Computed values

1. free-standing (011) slab of polar orthorhombic (Pca21) Hf0.5Zr0.5O2 with 8 cation layers, polar axis c, Hf and Zr in alternate planes, with 2 H2O taken up on each face and 1 × (H⁺ taken off on the positive face and H⁺ added on the negative face) per 37 Å² cell: r2SCAN+rVV10 (remark: not checked against measurements) surface stress along the cell's 5.25 Å edge (positive if tensile) -0.60 N/m, surface stress perpendicular to the cell's 5.25 Å edge (positive if tensile) 1.37 N/m, magnitude of the shear surface stress along the cell's 5.25 Å edge 0.13 N/m